Calculated properties

Si: silicon with 1 As added and 2 Si removed, structure d62ad5 | PBEsol | net change in energy since the start: -0.74 eV